When an unsupported 6-cation-layer ZrO₂ (-111) slab cleaved from the monoclinic P21/c phase (bare, doped with 1 Sr for Zr and 1 O vacancy per 44 Å² cell, dopants in the outermost cation layer) is calculated with r²SCAN+rVV10 (remark: not checked against measurements; the k-mesh can miss a band edge), the IE (dopant-side face) is 5.60 eV, the ionization energy at the surface far from the dopants is 6.85 eV, the electron affinity (EA) at the face closest to the dopants is 1.70 eV, the E_vac − E_CBM at the far surface is 2.95 eV and the calculated band gap (counting any surface states) is 3.90 eV. When single hydrogen atom at an oxygen vacancy site in amorphous In-Ga-Zn oxide, cation ratio In:Ga:Zn = 1:3:2 (mean over 3 sites with 3 Ga around the site) is calculated with HSE (remark: a learned potential made the glass; not checked against measurements; the RPA puts such levels lower in energy; some of its traps are shallow in r2SCAN, and may ionise in a larger cell), the E_CBM - E(1+/1-) is -0.11 eV and the +1/-1 defect level depth below the conduction band edge (positive = below E_C), after any hop to a lower-energy site in each charge state is -0.26 eV.